RPBE on r2SCAN geometries run on interstitial Ru in amorphous Zr41Si11N48, relaxation started from the biggest holes in the network, averaged over sites (remark: not checked against measurements; a learned potential made the glass) finished: solution energy (against bulk Ru) = 0.59 eV
PBEsol (partly with r2SCAN force constants) + T-matrix and Boltzmann transport run on wurtzite AlN [P63mc], interstitial O, charge -2, no free-carrier scattering, averaged over directions (remark: the same calculation in r2SCAN missed its lab check on dopants that give free carriers; the defect's scattering is probably a little low) finished: lattice thermal conductivity at 300 K (1e17 defects/cm³) = 311 W/(m K), lattice thermal conductivity at 300 K (1e18 defects/cm³) = 298 W/(m K), lattice thermal conductivity at 300 K (1e19 defects/cm³) = 230 W/(m K), lattice thermal conductivity at 300 K (1e20 defects/cm³) = 101 W/(m K), lattice thermal conductivity at 300 K (1e21 defects/cm³) = 28.9 W/(m K)
r2SCAN with HSE06 band edges run on HfO2 [Pca21, #29], Mo_{i}, under the most favourable growth conditions for the dopant, Δμ_Mo = 0 eV relative to the elemental phase (remark: a lower state may be missing; an unsure finite-size correction; not checked against measurements) finished: formation energy with Fermi level at valence band top (charge +6) = -7.93 eV, formation energy with Fermi level at valence band top (charge +5) = -6.92 eV, formation energy with Fermi level at valence band top (charge +4) = -5.50 eV
r2SCAN+rVV10 run on clean NiSi(010) (Pnma setting, b the shortest axis), surface Ni atom (bonded to H and 4 Si, and to Al of the adsorbate; 0.2 Å above the adsorbate-free surface's top heavy atom) beside reacted AlMe3 (split into C2H6Al (on Ni and Si) and CH3 (on Si)), at a coverage of 0.89/nm² (remark: the thin slab distorts; the surface is metastable, as it has a lower form; other products may be lower) finished: bond length Ni-H = 1.59 Å, shortest bond length Ni-Si = 2.23 Å, longest bond length Ni-Si = 2.35 Å, bond length Ni-Al (to the adsorbate) = 2.48 Å
transition-state theory on r2SCAN+rVV10 (no better than guessing on published processes) run on Si0.5Ge0.5(100)-(2×1), with one Cl on each dimer atom versus amorphous SiO2 with 4.1 OH per nm², initial uptake of Ge2H6 with no inhibitor, p_precursor = 10 Pa (remark: this method missed its lab check on sticking probabilities; first steps on ideal surfaces, not a film's selectivity; one patch of a glass that a learned potential made; the limits are for a further step that takes 1 s or no time; the slab has a lower form; this approach missed its lab check on selectivity; uptake on Cl-terminated SiGe may be too low) finished: lower limit of log10 of the uptake rate on Cl-terminated SiGe over that on SiO2 (400 °C) = -5.3, lower limit of log10 of the uptake rate on Cl-terminated SiGe over that on SiO2 (500 °C) = -6.4, lower limit of log10 of the uptake rate on Cl-terminated SiGe over that on SiO2 (600 °C) = -7.1, upper limit of log10 of the uptake rate on Cl-terminated SiGe over that on SiO2 (400 °C) = 0.3, upper limit of log10 of the uptake rate on Cl-terminated SiGe over that on SiO2 (500 °C) = 0.3, upper limit of log10 of the uptake rate on Cl-terminated SiGe over that on SiO2 (600 °C) = 0.3
HSE06 run on wurtzite ZnO [P63mc], Mg on Zn's site next to a vacancy of Zn, charge 0, spin 1, about C1 symmetry, nucleus: Zn with 4 O at 1.93 to 2.01 Å, 3.97 Å from the atom with the most spin finished: quadrupole coupling eQVzz/h of ⁶⁷Zn = 17.1 MHz, field-gradient asymmetry η = 0.09, net spin on the atom (in its Voronoi cell) = 0.007 electrons, net s spin on the atom (in its PAW sphere) = -0.005 electrons, net p spin on the atom (in its PAW sphere) = -0.006 electrons, net d spin on the atom (in its PAW sphere) = 0.018 electrons
HSE06 run on V_O near the a-ZrO2/a-Al2O3 interface, 3.0 Å from interface 1 in a-Al2O3, coordinated by 3 Al (remark: one site in one model; shallow levels aren't counted; a lower structure may be missing) finished: stable charge with the Fermi level at the VBM of amorphous ZrO2 = 2 e, stable charge with the Fermi level at the CBM of amorphous ZrO2 = 0.00 e
r2SCAN ΔSCF on r2SCAN+rVV10 geometries run on amorphous SiO2 with 4.1 OH per nm², N atom (in C16H41HfN4; bonded to 2 C and Hf; N-C 1.46 Å, N-Hf 2.01 Å) of reacted Hf(NEt2)4 (turned into C16H41HfN4 (with H from the slab, on O)), coverage 0.34 per nm² (remark: not checked against measurements; one small patch, and a learned potential made the glass; the surface is metastable, as it has a lower form; other products may be lower) finished: core-level N 1s binding-energy shift (relative to N bonded to 2 C and Hf in gaseous Hf(NEt2)4) = 0.30 eV, initial-state part of the N 1s shift (relative to N bonded to 2 C and Hf in gaseous Hf(NEt2)4) = 0.76 eV, final-state (screening) part of the N 1s shift (relative to N bonded to 2 C and Hf in gaseous Hf(NEt2)4) = -0.46 eV
harmonic transition-state theory on rev-vdW-DF2 run on SiH2OCH(CH3)2* → SiHOCH(CH3)2* + H* on C49 TiSi2(021) (Si-terminated, a < c < b setting) (remark: this method missed its lab check on barriers; the surface itself rearranges) finished: log10 of the backward rate constant in s⁻¹ (300 °C, per site at unit coverages) = 9.0
rev-vdW-DF2 run on trifluoroacetylacetone (enol) adsorbed on bare TiN(100), associative (non-dissociative) adsorption at 0.86 nm⁻² (remark: the same calculation in r2SCAN+rVV10 missed its lab check; at best metastable, as a reacted form is lower in r2SCAN+rVV10) finished: adsorption energy (negative if bound) = -2.35 eV
rev-vdW-DF2 run on reaction BC* → B* + C* on Al/Ir-terminated IrAl(110) (remark: not checked against measurements) finished: reaction energy (each species adsorbed separately) = 0.22 eV
r²SCAN run on O at the Σ5 (001) twist grain boundary in bcc Mo, interstitial, 2.01 solute atoms per nm² finished: shortest O-Mo distance = 2.14 Å, Bader charge of the O solute = -1.25 e, expansion normal to the boundary, relative to the clean one = 0.06 Å
optB88-vdW//rev-vdW-DF2 run on CH3CH(CH)CH3 adsorbed on Al-terminated γ-TiAl(110) (remark: the same calculation in rev-vdW-DF2 missed its lab check) finished: formation energy (against CH4(g) and H2(g)) = 2.43 eV
transition-state theory on optB88-vdW//r2SCAN+rVV10 run on amorphous Si3N4 with 4.3×10¹⁴ cm⁻² NH2 and 4.3×10¹⁴ cm⁻² NH, dicarbonyl(cyclopentadienyl)cobalt adsorbed, cell footprint 1.16 nm² (remark: not checked against measurements; one patch of a glass that a learned potential made; the slab has a lower form) finished: Arrhenius activation energy of molecular desorption (250 °C) = 0.70 eV, log10 of the rate constant of molecular desorption in s⁻¹ (150 °C) = 8.6, log10 of the rate constant of molecular desorption in s⁻¹ (250 °C) = 10.3, log10 of the rate constant of molecular desorption in s⁻¹ (350 °C) = 11.3, log10 of the rate constant of molecular desorption in s⁻¹ (450 °C) = 12.1
scalar-relativistic Hartree-Fock run on pair of neutral Sc and Ir atoms in vacuum, state: lowest found, energy reference: free atoms (remark: not checked against measurements; lacks spin-orbit coupling, which matters here) finished: interaction energy (1.6 Å apart) = 6.109 eV, interaction energy (1.8 Å apart) = 2.153 eV
r2SCAN with semicore states run on amorphous In2O3 (a-In2O3), O atom (bonded to 4 In at 2.08 to 2.59 Å), quenched sample no. 3, free of defects (remark: such values missed their lab check; a learned potential made the glass) finished: quadrupole coupling C_Q of ¹⁷O = -3.19 MHz
RPBE-D3//r2SCAN+rVV10 run on adsorbed HBr on an isolated S-deficient MoS2 monolayer, one out of every 16 upper-face S atoms being absent, associative (non-dissociative) adsorption at 0.72 nm⁻² (remark: not checked against measurements) finished: adsorption energy (negative if bound) = -0.35 eV
r²SCAN run on interstitial O in a W(110)/m-HfO2(010)/W(110) stack, interface 2, 1.6 Å from the electrode's surface plane, 9.4×10¹³ /cm² (remark: one site in one model; not checked against measurements) finished: formation energy at the electrode's Fermi level (against O2 molecules) = -4.42 eV
LAK on r2SCAN geometries run on low-density a-InGaZnO4 model with ρ = 4.75 g·cm⁻³, In atom (neighbours O at 2.12, 2.15, 2.17, 2.25 and 2.43 Å; H at 1.91 Å; nearest metal Zn at 3.01 Å; 1.91 Å from the defect) at an O vacancy holding two H (charge 0; as two H on metals; the missing O was bonded to 2 In and 1 Ga; nearest metals Ga at 1.7 Å, In at 2.0 Å, In at 2.4 Å, Ga at 3.3 Å and Zn at 3.8 Å) (remark: such values missed their lab check, which had only other elements; a learned potential made the glass) finished: quadrupole coupling C_Q of ¹¹⁵In = -194 MHz, field-gradient asymmetry η = 0.59
HSE06 on r2SCAN+rVV10 geometries run on SnS2 on GaS (antiparallel heterobilayer, AbbA BaC stacking), sites labeled bottom to top, uppercase for anions and lowercase for cations, strained to the same lattice parameter (remark: not checked against measurements) finished: valence band maximum relative to the vacuum above (at 0.24 of the way from Γ to K) = -6.673 eV, share of the valence band maximum on layer 1 from the bottom = 93 %, share of the valence band maximum on layer 2 from the bottom = 7 %, conduction band minimum relative to the vacuum above (at M) = -4.902 eV, share of the conduction band minimum on layer 1 from the bottom = 2 %, share of the conduction band minimum on layer 2 from the bottom = 98 %
GGA-PBEsol run on ilmenite phase of KNbO3, vanishing stress tensor (remark: not checked against measurements; the ilmenite-type cell's phonons weren't tested) finished: energy relative to the perovskite phase = 116.7 meV per formula unit
BEEF-vdW on rescaled rev-vdW-DF2 geometries run on Cu_Co defect 3.0 Å beneath the Co/Si-terminated (100) surface of CoSi (remark: the same calculation in rev-vdW-DF2 missed its lab check on pure metals; the clean slab may be magnetic) finished: substitution energy (Cu taken from solid Cu, Co returned to ferromagnetic solid Co) = 1.17 eV
optB88-vdW//rev-vdW-DF2 run on adsorbed AlHCl2 on Al-terminated Al3Ti(110) (remark: the same calculation in rev-vdW-DF2 missed its lab check on binding energies) finished: harmonic free energy of adsorption at 10 Pa (200 °C) = -0.60 eV, harmonic free energy of adsorption at 10 Pa (300 °C) = -0.34 eV, harmonic free energy of adsorption at 10 Pa (400 °C) = -0.08 eV
B2GP-PLYP-D3(BJ)//ωB97X-D3(BJ) run on gas-phase dissociation MgEt2 → MgEt + C2H5 (remark: not checked against measurements) finished: bond dissociation energy at 0 K = 2.26 eV